[r²SCAN+rVV10] CuSb4Sc2 (P-4m2, No. 115): theoretical VBM–CBM gap = 0.00 eV
[HSE06] Cd3Se4TeZn2 (C2, No. 5): theoretical VBM–CBM gap = 1.69 eV
[HSE06+D3] BrCeN (P4/nmm, No. 129): theoretical VBM–CBM gap = 2.56 eV
[HSE06] AgGaMg2S4 (I-42m, No. 121): theoretical VBM–CBM gap = 3.27 eV
[HSE06] Pd2Se3 (Pmmn, No. 59): theoretical VBM–CBM gap = 0.89 eV
[HSE06] Cs8F48H8Hg7Ni (Cm, No. 8): theoretical VBM–CBM gap = 1.76 eV
[HSE06] Cd3MnTe4 (Pmm2, No. 25): theoretical VBM–CBM gap = 2.01 eV
[HSE06] Ag2BGaS4 (I-4, No. 82): theoretical VBM–CBM gap = 2.79 eV
[HSE06] O5Ti2V (Cmcm, No. 63): theoretical VBM–CBM gap = 0.00 eV
[DD-r²SCANH with spin-orbit coupling] CeN2Sr (R-3m, No. 166): theoretical VBM–CBM gap = 2.18 eV
[r²SCAN] FeB-type NdPt (remark: 4f levels left out): theoretical VBM–CBM gap = 0.00 eV
[r²SCAN+rVV10] Cl6MgZr (P-31c, No. 163): theoretical VBM–CBM gap = 3.98 eV
[HSE06] Ca2PdO3 (Immm): theoretical VBM–CBM gap = 2.00 eV
[r²SCAN+rVV10] As4Ba3O19U2 (C2/c, No. 15): theoretical VBM–CBM gap = 2.76 eV
[HSE06] LiPSr (P63/mmc, No. 194): theoretical VBM–CBM gap = 2.08 eV
[r²SCAN] Mg2CdZnS4 (I-42m): theoretical VBM–CBM gap = 2.91 eV
[HSE06] Ba2MoO5 (Pnma): theoretical VBM–CBM gap = 3.48 eV
[HSE06] AsCu3S3Se (Cm, No. 8): theoretical VBM–CBM gap = 0.91 eV
[HSE06+D3] CdCs2Te2 (Ibam, No. 72): theoretical VBM–CBM gap = 2.98 eV
[G0W0 with spin-orbit coupling] monoclinic AlNbO4 (C2/m): theoretical VBM–CBM gap = 5.93 eV
[r²SCAN] As3PbPd4 (Imm2, No. 44): theoretical VBM–CBM gap = 0.00 eV
[r²SCAN+rVV10] CaF6Ge (R-3, No. 148): theoretical VBM–CBM gap = 7.43 eV
[DD-RSH-CAM with spin-orbit coupling] zircon-type BNbO4: theoretical VBM–CBM gap = 5.04 eV
[HSE06] AsPdTb (Pnma, No. 62) (remark: 4f levels left out): theoretical VBM–CBM gap = 0.00 eV
[r²SCAN] clinopyroxene NaO6Si2Ti: theoretical VBM–CBM gap = 0.58 eV
[HSE06] Ca16F7N8O (P-1, No. 2): theoretical VBM–CBM gap = 0.92 eV
[HSE06] CaNb36O96Sr5 (C2, No. 5): theoretical VBM–CBM gap = 3.40 eV
[DD-RSH-CAM with spin-orbit coupling] lithium cadmium borate (LiCdBO3) (P-1, No. 2): theoretical VBM–CBM gap = 6.23 eV
[r²SCAN] Li2HgSiO4 (I-42m): theoretical VBM–CBM gap = 1.70 eV
[G0W0 with spin-orbit coupling] Al2As2CaO7 (R32, No. 155): theoretical VBM–CBM gap = 7.02 eV
[HSE06] K2CaPbO4 (P2/c): theoretical VBM–CBM gap = 2.88 eV
[HSE06] OSe3Te (P1, No. 1): theoretical VBM–CBM gap = 1.85 eV